First-principles data

* VIr on SiGe(110): r2SCAN with HSE06 band edges (remark: this method failed its lab check) electron Schottky barrier 0.82 eV, hole Schottky barrier 0.21 eV